{"formula": "delafossite CuAlO2", "sg": "R-3m, no. 166", "xc": "r²SCAN+U", "shear elastic modulus [GPa]": 83, "E [GPa]": 217}
{"formula": "hexagonal YCu5 (10-10)/tetragonal SnO2 (100)", "xc": "r²SCAN+rVV10", "d_min (film–substrate) [Å]": 2.01, "potential step due to the interface dipole [eV]": -2.70}